Calculated properties

| compound | space group | system | theory | remark | result |
|---|---|---|---|---|---|
| SiO2/Si(001) (model 3) | - | Si atom (bonded to 3 O at 1.61 to 1.64 Å and 1 Si at 2.40 Å; 1.2 Å from the defect's centre; 3.3 Å into the amorphous SiO2 from the interface) at an O vacancy (charge 0; 2.7 Å into the amorphous SiO2 from the interface) in a stack | HSE06 ΔSCF | atoms' shifts narrowly missed their lab check; one small model of the interface; the frozen core made Si's shifts 12% too large in test molecules | core-level Si 2p binding-energy shift (relative to the same atom without the defect) -0.72 eV |
| HfO2/SiO2 on Si(001) (model 2) | - | Si atom (bonded to 3 Si at 2.37 to 2.42 Å; 0.0 Å from the defect's centre; 0.3 Å into the Si from the Si/SiO2 interface at the channel's lower face) at a Si dangling bond (backed by three Si) (charge -1; 0.3 Å into the Si from the Si/SiO2 interface at the channel's lower face) in a stack | PBEsol ΔSCF on HSE06 geometries | atoms' shifts narrowly missed their lab check; one small model of the interface; the frozen core made Si's shifts 12% too large in test molecules | core-level Si 2p binding-energy shift (relative to the same atom without the defect) -1.24 eV; initial-state part of the Si 2p shift (relative to the same atom without the defect) -0.97 eV; final-state (screening) part of the Si 2p shift (relative to the same atom without the defect) -0.27 eV |
| nitrided SiO2 on 4H-SiC(11-20) | - | Si atom (bonded to 4 O at 1.62 to 1.63 Å; 5.8 Å into the amorphous SiO2 from the interface) in a stack | r2SCAN ΔSCF on HSE06 geometries | atoms' shifts narrowly missed their lab check; one small model of the interface; the frozen core made Si's shifts 12% too large in test molecules; includes this model's interface dipole | core-level Si 2p binding-energy shift (relative to the mean line inside the 4H-SiC) 3.08 eV |
| diamond cubic Si | Fd-3m | interstitial As, charge -1, atom: Si with 1 As at 2.26 Å and 3 Si at 2.29 to 2.37 Å, 2.3 Å from the defect | r2SCAN ΔSCF | such values missed their lab check; one k-point can split like atoms by about 0.3 eV; the frozen core may make Si's shifts 10 to 20% too large | core-level Si 2p binding-energy shift (relative to the perfect crystal) -0.74 eV; initial-state part of the Si 2p shift (relative to the perfect crystal) -0.54 eV; final-state (screening) part of the Si 2p shift (relative to the perfect crystal) -0.20 eV |
| SiO2/Si0.75Ge0.25(001) with the substrate at its relaxed lattice constant | - | Si atom (bonded to 4 O at 1.61 to 1.64 Å; 1.4 Å into the amorphous SiO2 from the interface) in a stack | r2SCAN ΔSCF on HSE06 geometries | atoms' shifts narrowly missed their lab check; one small model of the interface; the alloy is an ordered stand-in; the frozen core made Si's shifts 12% too large in test molecules; includes this model's interface dipole | core-level Si 2p binding-energy shift (relative to the mean line inside the Si0.75Ge0.25) 3.54 eV |
| Si4O5N2-on-silicon system with (001) substrate orientation | - | Si atom (bonded to 1 H at 1.57 Å and 3 Si at 2.39 to 2.44 Å; bonded to the added H; 1.5 Å into the Si from the interface) at interstitial H (charge -1; 0.7 Å into the Si from the interface) in a stack | PBEsol ΔSCF on HSE06 geometries | atoms' shifts narrowly missed their lab check; one small model of the interface; the frozen core made Si's shifts 12% too large in test molecules | core-level Si 2p binding-energy shift (relative to the mean line inside the Si without the defect) -0.27 eV; initial-state part of the Si 2p shift (relative to the mean line inside the Si without the defect) -0.41 eV; final-state (screening) part of the Si 2p shift (relative to the mean line inside the Si without the defect) 0.14 eV |
| HfO2/SiO2 on Si0.75Ge0.25(001) pseudomorphically strained to Si | - | Si atom (bonded to 1 H at 1.49 Å, 2 Si at 2.36 to 2.44 Å and 1 Ge at 2.41 Å; 0.5 Å into the Si0.75Ge0.25 from the Si0.75Ge0.25/SiO2 interface at the channel's upper face) in a stack | HSE06 ΔSCF | atoms' shifts narrowly missed their lab check; one small model of the interface; the alloy is an ordered stand-in; the frozen core made Si's shifts 12% too large in test molecules | core-level Si 2p binding-energy shift (relative to the mean line inside the Si0.75Ge0.25) 0.24 eV |
| 4H-carborundum | - | (F_i + Cl_C) complex, 4H polytype, charge +2, on the C site with 4 Si at 1.89 Å, atom: Si with 1 F at 1.83 Å, 3 C at 1.85 to 1.86 Å and 1 Cl at 2.49 Å, 1.8 Å from the defect | HSE06 ΔSCF on r2SCAN geometries | such values missed their lab check; the frozen core may make Si's shifts 10 to 20% too large | core-level Si 2p binding-energy shift (relative to the same site in the perfect crystal) 1.96 eV; core-level Si 2p binding-energy shift (relative to the mean over Si's sites in the perfect crystal) 1.98 eV |